First-principles data

- Rb3CdZn2F9 (space group P-3m1): DFT (r2SCAN) mean Bader basin volume (Rb) 22.7 Å³, mean Bader basin volume (Cd) 13.6 Å³, mean Bader basin volume (Zn) 8.5 Å³, mean Bader basin volume (F) 13.8 Å³
- Sr3Ni2Si3 (space group Cmcm): DFT (r2SCAN) width of hyperbolic range 0.00 eV, mean interband ε2 from 800 to 2500 nm 23
- CoFe3V2(PO4)6 (space group P1): r²SCAN+U energy above hull 69 meV/atom, density 3.51 g/cm³
- LiAgO2 (space group P42/mmc): DFT (r2SCAN) volume 11.5 Å³ per atom
- Ni14GaGe (space group P4/mmm): DFT (r2SCAN) magnetic moment 0.51 μB per atom
- Cu2In2O5 (space group Pna21): DFT (r2SCAN) elastic constant (C11) 250 GPa, elastic constant (C12) 85.6 GPa, elastic constant (C13) 116 GPa, elastic constant (C22) 207 GPa, elastic constant (C23) 98.2 GPa, elastic constant (C33) 268 GPa
- Zr5N2 (space group C2/c): DFT (r2SCAN) unscreened plasma energy of free electrons 2.17 eV, least unscreened plasma energy over polarisations 2.02 eV, lowest plasmon 16.79 eV, sunlight absorbed by an opaque piece 46 %, daylight through a 10 nm film 30 %, width of hyperbolic range 0.00 eV
- Sr2TaPt7P3 (space group I-4m2): hybrid DFT (HSE06) computed band gap 0.00 eV